Simulation summary

Calculations on an H atom (neighbours Ga at 1.68 Å (which has 5 O), Ga at 1.99 Å (4 O), Ga at 2.18 Å (4 O); nearest O at 2.34 and 2.38 Å) at interstitial H (charge -1; as H on metal; nearest metals Ga at 1.7 Å, Ga at 2.0 Å, Ga at 2.2 Å, Ga at 2.7 Å and Ga at 2.9 Å) in gallium zinc oxide (amorphous, 5 Ga per 1 Zn) with HSE06 on r²SCAN geometries (remark: such values missed their lab check, which had only other elements; a learned potential made the glass; usually not the lowest form at this charge; the sign means little, as η is near 1) yield a quadrupole coupling C_Q of ²H of -0.040 MHz and a field-gradient asymmetry η of 0.87.

With LC-ωPBE-D3(BJ)/SMD//B3LYP-D4, we obtain for the aqueous cleavage of the Si-N bond of Si(NH2)2F-NHSiH3 (a cluster model of silicon nitride) by NH2OH (by its O) (3 additional explicit water molecules, 1 M etchant, associative mechanism) (remark: this method missed its lab check; in ωB97M-V/SMD it lies below a neighboring minimum, so is no barrier from that side) a Gibbs energy of the third transition state relative to the separated reactants (H transfer, 25 °C) of 20.4 kJ/mol, a Gibbs energy of the fourth transition state relative to the separated reactants (H transfer, 25 °C) of 0.0 kJ/mol, a Gibbs energy of the sixth transition state relative to the separated reactants (H transfer, 25 °C) of 4.2 kJ/mol and a Gibbs energy of the seventh transition state relative to the separated reactants (H transfer, 25 °C) of 8.1 kJ/mol.

Calculations on interstitial B paired with Mg substituting for Cu in Cu (Fm3̄m, #225) (periodic simulation cell of 108 sites) with RPBE on rescaled r²SCAN geometries (remark: not checked against measurements; the lone B has another site of nearly the same energy; only an order of magnitude, with no vibrational entropy) yield a log10 of the equilibrium pairing constant (the pairs' concentration over the product of the lone atoms', all per host atom, in dilute solution at 100 °C) of 3.1 and a log10 of the equilibrium pairing constant (the pairs' concentration over the product of the lone atoms', all per host atom, in dilute solution at 400 °C) of 2.2.

With PBE0-D3(BJ), we obtain for the gas-phase reaction Si(OiPr)4 → SiH(OiPr)3 + Me2CO a magnitude of the transition state's imaginary frequency of 483 cm-1, a C-H distance in the transition state (breaking bond) of 1.590 Å, a Si-O distance in the transition state (breaking bond) of 2.072 Å and a Si-H distance in the transition state (forming bond) of 1.571 Å.

Calculations on the gas-phase reaction TiMe(OMe)3 → TiMe(OMe)2 + OMe with a collision-limit estimate on PBE0-D3(BJ) (remark: not checked against measurements) yield a log10 of an upper bound on the high-pressure rate constant in s⁻¹ (200 °C) of -24.3, a log10 of an upper bound on the high-pressure rate constant in s⁻¹ (300 °C) of -16.6 and a log10 of an upper bound on the high-pressure rate constant in s⁻¹ (400 °C) of -11.1.

With HISS, we obtain for nitrogen vacancy near the Si₃N₄/Si(111) interface (a-Si₃N₄, 4.2 Å from interface 2, 3-Si-bonded site, EF at Si VBM, chemical potential from the N₂ molecule) (remark: one site in one model; includes a wider rearrangement of the stack; not converged with the cell's size; not checked against measurements) a formation energy (charge 0) of 2.93 eV and a formation energy (charge -1) of 5.00 eV.

With PBEsol with a finer k-mesh on r²SCAN+rVV10 geometries, we obtain for a short-circuited metal-ferroelectric-metal capacitor with (001)-oriented Pca21 Hf₀.₅Zr₀.₅O₂ and CoSi₂(110) electrodes (8 cation planes across the film, ordered alloy configuration, misfit taken up by straining the fluorite-type CoSi₂, abrupt single-domain approximation, P measured from cubic fluorite) (remark: the same calculation in HSE06 missed its lab check) an electron barrier (interface that the polarization points away from) of 1.37 eV, an electron barrier (interface that the polarization points toward) of 1.47 eV, a hole barrier (interface that the polarization points away from) of 2.71 eV and a hole barrier (interface that the polarization points toward) of 2.62 eV.

Calculations on HF on the bare silver (111) surface (molecular adsorption, coverage 0.87 nm⁻²) with r²SCAN+rVV10 yield a net Bader charge on the adsorbate of -0.06 e and a work function change on adsorption of 0.27 eV.

Calculations on a single gas-phase pair of neutral Mg and Hf atoms (lowest-energy state found, with respect to the isolated atoms) with scalar-relativistic PBE0 (remark: not checked against measurements; lacks spin-orbit coupling, which matters here) yield an interaction energy (0.9 Å apart) of 159.1 eV, an interaction energy (1 Å apart) of 106.5 eV, an interaction energy (1.1 Å apart) of 71.21 eV, an interaction energy (1.2 Å apart) of 47.94 eV, an interaction energy (1.3 Å apart) of 32.76 eV and an interaction energy (1.4 Å apart) of 22.88 eV.

With DLPNO-CCSD(T)/CBS//B3LYP-D4 plus ωB97M-V/SMD solvation, we obtain for the splitting of the silicon–hydrogen bond of Si(OSiH₃)(SiH₃)₂–H (a cluster mimicking the native oxide film on silicon) by OH⁻ in water (3 additional explicit water molecules, 1 M etchant, associative mechanism) (remark: this method missed its lab check; in ωB97M-V/SMD it lies below a neighboring minimum, so is no barrier from that side) a Gibbs energy of the first transition state relative to the separated reactants (Si-O forms and H transfer, 25 °C) of 41.7 kJ/mol.

With transition-state theory on rev-vdW-DF2//r²SCAN+rVV10, we obtain for the reaction Ru(chd)(CO)2* + H2 → Ru(chd)(CO)(H2)* + CO (with the co-reactant's H-H bond parted) on amorphous Si3N4 with 4.3 NH2 and 4.3 NH per nm², carrying the product of Ru(chd)(CO)3 → Ru(chd)(CO)2* + CO (1.16 nm² slab cell, gas phase at 10 Pa) (remark: not checked against measurements; a lower path may exist; its edge-sharing tetrahedra may be unusually reactive; one patch of a glass that a learned potential made; the slab has a lower form; with estimated vibrations) a log10 of the net rate per site in s⁻¹, ignoring competing reactions (150 °C) of -16.1, a log10 of the net rate per site in s⁻¹, ignoring competing reactions (250 °C) of -12.3, a log10 of the net rate per site in s⁻¹, ignoring competing reactions (350 °C) of -9.7 and a log10 of the net rate per site in s⁻¹, ignoring competing reactions (450 °C) of -7.8.

With HSE06 on r²SCAN geometries, we obtain for the Ia-3 phase of In₂O₃ with aluminum incorporated at 3.12% of its indium sites (9.5×10²⁰ dopants per cm³) (periodically repeated neutral dopants, site with 6 O neighbors and point symmetry -3, r2SCAN lattice constants of the pristine host, no SOC) (remark: not checked against measurements) a calculated band gap of the undoped host of 2.587 eV.

Calculations on host Zn-O bond close to the interface of an amorphous Al₂O₃ film on amorphous InGa₃Zn₂O₈ (1.6 Å into the amorphous InGa3Zn2O8 from interface 1, total charge 0, reaction: Zn-O + H2 → Zn-H + H-O) with DFT-HSE06 (remark: one path at one site in one model; not checked against measurements) yield a forward barrier of 0.47 eV, a reverse barrier of 0.30 eV and a reaction energy (final less initial state) of 0.17 eV.

Calculations on an O atom (neighbours Ga at 1.91 Å (which has 4 O), Zn at 1.92 Å (4 O), Zn at 1.97 Å (3 O), Zn at 2.06 Å (3 O); 2.77 Å from the defect) at an O vacancy (charge 0; the missing O was bonded to 4 Zn; nearest metals Zn at 1.6 Å, Zn at 1.7 Å, Zn at 1.7 Å, Zn at 1.9 Å and Zn at 3.7 Å) in gallium zinc oxide (amorphous, 1 Ga per 5 Zn) with LAK ΔSCF on r²SCAN geometries (remark: not checked against measurements; a learned potential made the glass) yield a core-level O 1s binding-energy shift (relative to its element's mean in the defect-free film) of 0.32 eV.

Calculations on the reaction Ni(CH2CHCH2)Cp(g) + Si2H6(g) → NiSi2(s) + 4 C2H2(g) + 4 H2(g) with ωB97M-V with measured sublimation enthalpies and rev-vdW-DF2's formation energy of the solid (remark: this method missed its lab check) yield a reaction enthalpy at 298 K of 5.18 eV.

With DFT-r2SCAN, we obtain for an O atom (bonded to 2 Ga and 1 Zn; to 2 Ga and 2 Zn without the defect; 3.03 Å from the defect) at an O vacancy (charge 0; the missing O was bonded to 1 In, 2 Ga and 1 Zn; nearest metals In at 1.4 Å, Ga at 1.8 Å, Zn at 2.5 Å, Ga at 2.5 Å and Ga at 3.5 Å) in a-In–Ga–Zn–O with cation ratio In:Ga:Zn = 1:2:1 (remark: such values missed their lab check; a learned potential made the glass) a quadrupole coupling C_Q of ¹⁷O of 3.03 MHz and a field-gradient asymmetry η of 0.76.